DFT results

Within rVV10, InSnCrF6 (space group P3) is found to have a CBM effective mass of 1.16 mₑ. trigonal Hf$_2$TiS$_3$Se$_3$ (space group #156) was studied in B1WC, where its calculated lowest direct band-gap energy E$_{dir}$ equals 1.066 eV. Cs4HFBr2 (space group P2/m) was studied in SevenNet-0 (machine-learned potential), where its G$_{VRH}$ equals 6.68 GPa, its modulus of elasticity (Hill average) equals 17.06 GPa, its frequency of the highest optical mode at Γ in the computed cell equals 483.4 cm-1, its Poisson's ratio (Voigt–Reuss–Hill average) equals 0.277, its longitudinal sound velocity v$_l$ (polycrystalline) equals 2.459 km s⁻¹ and its v$_t$ (polycrystal) equals 1.365 km s⁻¹. LiMgCuSn (space group F-43m) was studied in DFT-PBEsol, where its ΔE$_f$ equals -0.3 eV atom⁻¹. monoclinic ordered Sn$_{0.5}$Ge$_{0.5}$As (space group #8) was studied in MACE-MPA-0+D3(BJ) (machine-learned potential), where its G$_{VRH}$ equals 19.51 GPa, its modulus of elasticity (Hill average) equals 50.52 GPa, its frequency of the highest optical mode at Γ in the computed cell equals 255.4 cm-1, its energy relative to the composition-weighted average of GeAs and SnAs in their C2/m forms equals 17.84 meV per atom and its Poisson's ratio (Voigt–Reuss–Hill average) equals 0.294. Within DFT-PBEsol, orthorhombic Ga$_4$PNSb$_2$ (space group #25) (remark: without LO-TO splitting) is found to have a maximum zone-center phonon frequency (no LO-TO splitting) of 491 cm-1. LuSb2O4Cl (space group P4/mmm) (+2.4% biaxial strain in the (100) plane) was studied in DFT-PBEsol, where its average volume per atom equals 15 Å3/atom. Within DFT-PBEsol, tetragonal CdSiN$_2$ (space group #122) (pressure: 2 GPa) (remark: without LO-TO splitting) is found to have a maximum zone-center phonon frequency (no LO-TO splitting) of 907 cm-1.